Computed values

| Crystal | Space group | Method | Remark | E_f [eV atom⁻¹] |
|---|---|---|---|---|
| LaMgAg | I4/mmm | rSCAN | - | -0.21 |
| MnPSe | Pmn21 | r²SCAN+rVV10 | - | -0.35 |
| NiRhAl2 | Fm-3m | DFT-LDA | - | -0.83 |
| CsCdSbCl6 | P312 | r²SCAN+D3(BJ)-ATM | - | -1.47 |
| CdIn2SiO6 | R3 | rMS-RPBEl | - | -1.56 |
| Ga6P2As3Sb | P-4m2 | r2SCAN meta-GGA | - | -0.41 |
| ZnZr2N | R-3m | DFT (PBEsol) | - | -1.07 |
| GeSb2S2Te2 | R3m | optB88-vdW | - | -0.25 |
| ZrMo2AlN4 | P3m1 | AM05 | doubtful: it includes the strain energy of another functional's geometry | -0.63 |
| NbIrSn | F-43m | PET-OMAD-S (machine-learned potential) | - | -0.51 |
| CdHg5S2Se4 | P1 | r²SCAN+rVV10 | doubtful: it includes the strain energy of another functional's geometry | -0.30 |
| Al2CrN3 | C2/m | PET-OMat-S (machine-learned potential) | - | -0.99 |
| ZrPtPdZn | Imm2 | HSE06 hybrid DFT | - | -0.92 |
| SnHg3Se2Te2 | Fmm2 | MACE-MPA-0 (machine-learned potential) | - | -0.14 |
| Sr2ZrTiO6 | C2/m | SCAN+rVV10 | doubtful: it includes the strain energy of another functional's geometry | -3.65 |
| Ga2AlAsS3 | Cm | r²SCAN+rVV10 | doubtful: it includes the strain energy of another functional's geometry | -0.84 |
| CdLaYAl | F-43m | r²SCAN-L | - | -0.38 |
| In5AlP2As4 | R3 | SCAN+rVV10 | - | -0.34 |
| SnGeHfO6 | P312 | MACE-MPA-0+D3(BJ) (machine-learned potential) | - | -2.40 |
| MgInAlS4 | I-4 | PET-OMAD-S (machine-learned potential) | - | -1.01 |
| ScIn4N5 | I-4m2 | PET-MAD-S 1.6 (machine-learned potential) | - | -0.46 |
| xenotime-type ScPO4 | - | r2SCAN meta-GGA | - | -3.17 |
| Ti2Cr2CN | Imma | SCAN+rVV10 | - | -0.94 |
| AlB4N5 | I-4m2 | PBEsol+D3(BJ) | doubtful: it includes the strain energy of another functional's geometry | -1.27 |
| Ag3AsS2Te2 | C2 | MACE-MPA-0 (machine-learned potential) | - | -0.05 |
| MoSi2C3 | P6_3mc | DFT (PBEsol) | - | 0.10 |
| In4PAs2Sb | R3m | PET-OMAD-S (machine-learned potential) | - | -0.14 |
| K2OsO2Br3Cl | Fmm2 | DFT (PBEsol) | - | -1.22 |
| Ag2ZrF6 | P-31m | MS0 | - | -2.53 |
| Ca2LaSe3 | Immm | rVV10 | - | -1.99 |
| ordered SnSe0.5S1.5 | R-3m | DFT (PBEsol) | - | -0.42 |
| ScMo5 | Cmmm | HSE06 hybrid DFT | - | 0.05 |